Computed values

With r²SCAN, we obtain for W4Ta5 [P-3m1] a density of 17.87 g/cm3, an average nearest-neighbour interatomic distance of 2.734 Å, an a of 4.589 Å, a c of 8.359 Å and a mean bond length between the Ta site and its 8 nearest neighbours of 2.813 Å.
Calculations on ordered In1.5Ga0.5Sb [P-3m1] with r²SCAN yield a density of 6.959 g/cm3, an average nearest-neighbour interatomic distance of 3.117 Å, an a of 5.309 Å, a c of 6.429 Å, a mean separation ⟨d⟩ between indium and its 11 closest neighbors of 3.349 Å and a mean separation ⟨d⟩ between gallium and its 11 closest neighbors of 3.390 Å.
With r²SCAN, we obtain for Ru2TaGe [Fm-3m] (remark: doubtful) a density of 12.92 g/cm3.
With HSE06+D3, we obtain for Al2Ca2S2Se3 [P-3m1] a density of 3.236 g/cm3, an average nearest-neighbour interatomic distance of 2.446 Å, an a of 3.964 Å, a c of 16.41 Å and a mean bond length between the Ca site and its 6 nearest neighbours of 2.829 Å.
Calculations on Ag2Pt3Ba [P6/mmm] with r²SCAN yield a density of 12.86 g/cm3, an average nearest-neighbour interatomic distance of 2.843 Å, an a of 5.574 Å, a c of 4.504 Å and a mean bond length between the Ag site and its 6 nearest neighbours of 2.768 Å.
Calculations on NiYB2 [Amm2] with r²SCAN yield a density of 5.154 g/cm3, an average nearest-neighbour interatomic distance of 1.967 Å, an a of 3.828 Å, a unit cell dimension b of 4.791 Å, a c of 5.945 Å and a mean first-shell distance at the B site of 1.609 Å.
With PBEsol, we obtain for HgCN2 [I-42d] a density of 6.230 g/cm3, an average nearest-neighbour interatomic distance of 1.431 Å, an a of 9.351 Å and a c of 5.867 Å.
With r²SCAN, we obtain for Hg6S2TeSe3 [P1] a density of 7.728 g/cm3, an average nearest-neighbour interatomic distance of 2.617 Å, an a of 7.534 Å, a unit cell dimension b of 7.536 Å, a c of 7.551 Å and a mean separation ⟨d⟩ between selenium and its 4 closest neighbors of 2.685 Å.
With r²SCAN, we obtain for PdV2N [R-3m] a density of 7.964 g/cm3, an average nearest-neighbour interatomic distance of 2.161 Å, an a of 2.878 Å, a c of 19.38 Å and a mean bond length between the V site and its 3 nearest neighbours of 1.970 Å.
Calculations on CsAlC2O6 [R-3] with r²SCAN yield a density of 3.538 g/cm3, an average nearest-neighbour interatomic distance of 1.524 Å, an a of 4.731 Å, a c of 20.33 Å and a mean bond length between the Cs site and its 6 nearest neighbours of 3.039 Å.
With r²SCAN, we obtain for MgRb2I3Cl [Immm] a density of 3.727 g/cm3, an average nearest-neighbour interatomic distance of 3.029 Å, an a of 4.995 Å, a unit cell dimension b of 5.827 Å, a c of 18.72 Å and an avg. NN distance (I) of 2.958 Å.
Calculations on Zn2Au2LuMg [P-3m1] with r²SCAN yield a density of 10.96 g/cm3, an average nearest-neighbour interatomic distance of 2.717 Å, an a of 4.457 Å, a c of 6.379 Å and a mean bond length between the Lu site and its 14 nearest neighbours of 3.112 Å.
Calculations on HgTi8 [I4/mmm] with r²SCAN yield a density of 6.149 g/cm3, an average nearest-neighbour interatomic distance of 2.842 Å, an a of 8.849 Å, a c of 4.025 Å and a mean bond length between the Ti site and its 14 nearest neighbours of 3.069 Å.
With HSE06, we obtain for Zn2CaSrTe2O10 [C2] a density of 5.227 g/cm3, an average nearest-neighbour interatomic distance of 1.980 Å, an a of 6.819 Å, a unit cell dimension b of 9.303 Å, a c of 7.447 Å and an interaxial angle β in the conventional cell of 115.0 °.
With r²SCAN, we obtain for Mg4Ca4SeSTe6 [Pm] a density of 3.441 g/cm3, an average nearest-neighbour interatomic distance of 2.685 Å, an a of 6.478 Å, a unit cell dimension b of 9.744 Å, a c of 8.670 Å and an interaxial angle β in the conventional cell of 90.24 °.
With r2SCAN+rVV10, we obtain for SnSi5P6 [Cm] a density of 2.865 g/cm3, an average nearest-neighbour interatomic distance of 2.285 Å, an a of 6.202 Å, a unit cell dimension b of 10.74 Å, a c of 8.016 Å and an interaxial angle β in the conventional cell of 104.9 °.
With r²SCAN, we obtain for InSnAu2Sb [P3m1] a density of 10.17 g/cm3, an average nearest-neighbour interatomic distance of 2.810 Å, an a of 4.468 Å, a c of 7.074 Å and a mean bond length between the Sn site and its 7 nearest neighbours of 3.009 Å.
Calculations on Al3PBi2 [P3m1] with r²SCAN yield a density of 5.251 g/cm3, an average nearest-neighbour interatomic distance of 2.569 Å, an a of 4.272 Å, a c of 21.20 Å and a mean bond length between the Bi site and its 4 nearest neighbours of 2.696 Å.
With r²SCAN, we obtain for Cu5Ag [P4/mmm] (-0.75% uniaxial strain along [110]) a density of 9.474 g/cm3, an average nearest-neighbour interatomic distance of 2.520 Å and a first-shell Cu bond distance (max.) of 2.742 Å.
Calculations on K2GeClBr3 [Immm] with HSE06 yield a density of 2.963 g/cm3, an average nearest-neighbour interatomic distance of 2.866 Å, an a of 5.211 Å, a unit cell dimension b of 5.450 Å, a c of 16.81 Å and a mean bond length between the K site and its 9 nearest neighbours of 3.628 Å.
Measurements on unstrained Pd (face-centered cubic, Fm-3m) find a density of 12.023 g/cm³ (293 K). With r²SCAN, we obtain for Pd (+3.6% uniaxial strain along [110]) a density of 11.77 g/cm3, an average nearest-neighbour interatomic distance of 2.747 Å, a smallest first-neighbour distance of palladium of 2.747 Å, a first-shell Pd bond distance (max.) of 2.863 Å and an average Poisson strain of -1.426 %.
With r²SCAN, we obtain for Pb2Cd2SSe3 [R3m] a density of 7.446 g/cm3, an average nearest-neighbour interatomic distance of 2.903 Å, an a of 4.145 Å, a c of 40.84 Å and a mean bond length between the Pb site and its 6 nearest neighbours of 3.030 Å.
With r2SCAN+rVV10, we obtain for WSnS4 [Cm] a density of 5.705 g/cm3, an average nearest-neighbour interatomic distance of 2.442 Å, an a of 12.11 Å, a unit cell dimension b of 3.361 Å, a c of 6.253 Å and an interaxial angle β in the conventional cell of 99.88 °.
Calculations on Zn4SSe2Te [I-42m] with r²SCAN yield a density of 5.176 g/cm3, an average nearest-neighbour interatomic distance of 2.413 Å, an a of 5.710 Å, a c of 11.39 Å and a mean bond length between the Zn site and its 4 nearest neighbours of 2.474 Å.